{"compound": "hexagonal gallium nitride", "system": "Fe_i center, charge +1, spin 3/2, about C3v symmetry, nucleus: Fe with 3 N at 2.11 Å and 6 Ga at 2.29 to 2.53 Å, part of the defect and with the most spin", "method": "DD-PBE0 on HSE06 geometries", "net spin on the atom (in its Voronoi cell) [electrons]": 2.745}
{"compound": "non-crystalline InGaZnO4", "system": "In atom (bonded to 4 O; to 5 O without the defect; 3.62 Å from the defect) at an O vacancy holding one H (charge -1; as H on metal; the missing O was bonded to 2 In and 1 Zn; nearest metals In at 1.9 Å, Zn at 2.2 Å, In at 2.2 Å, Ga at 3.3 Å and Ga at 3.6 Å)", "method": "HSE06 on r2SCAN geometries", "remark": "such values missed their lab check, which had only other elements; a learned potential made the glass; it may ionize in a larger cell; metals trap two of the electrons, and in HSE06 such forms are almost never as stable as charge +1; includes a lasting rearrangement of the glass; the sign means little, as η is near 1", "quadrupole coupling C_Q of ¹¹⁵In [MHz]": -199}